Calculated properties

compound & symmetry & case & theory & remark & average electron effective mass [m_0] \\
\hline
MgCu2SiSe4 & I-42m & - & OFR2 & - & 0.14 \\
strontium plumbate & #167 & - & HSE06 & - & 0.36 \\
Be$_2$BiP$_3$Si$_2$ & #5 & - & HSE06 & - & 0.23 \\
ordered ZnSe$_{0.25}$Te$_{0.5}$S$_{0.25}$ & No. 8 & -0.8% uniaxial strain parallel to [001] & PBEsol & - & 0.11 \\
Pb$_7$S$_3$SeTe$_3$ & #160 & - & PBEsol & doubtful: the gap is so narrow that the bands may be inverted & 0.15 \\
Ag$_2$As$_2$Cs$_3$K & #6 & in the Cs$_3$KAg$_2$P$_2$ lattice & rMGGAC & doubtful & 0.52 \\
C$_2$H$_8$IN & #12 & 1.5 GPa & HSE06+D3(BJ) & - & 0.76 \\
Pb$_2$SrTe$_3$ & #164 & - & OFR2 & - & 0.20 \\
Mg4Zn4S7Se & P3m1 & - & LDA & - & 0.18 \\
BiO$_6$Pb$_2$Sc & #148 & uniaxial strain ε = +1.5% along [0001] & HSE06 & - & 0.54 \\
CaOF & C2/m & +1.2% biaxial strain in the (001) plane & HSE06 & - & 0.96 \\
Hg$_2$MgTe$_6$Zn$_3$ & #156 & -2.4% (10-10) biaxial strain & HSE06 & - & 0.09 \\
GeSi$_5$ & #21 & - & GFN1-xTB (tight binding) & doubtful: the gap is so narrow that the bands may be inverted & 0.34 \\
C$_{22}$H$_{12}$Te$_4$ & #2 & - & LDA & doubtful & 2.77 \\
CdHgMg$_4$Se$_6$ & #1 & - & r2SCAN & - & 0.19 \\
C$_{12}$H$_{10}$Cl$_2$CdN$_2$O$_4$ & #2 & - & r2SCAN+D3(BJ) & doubtful & 5.84 \\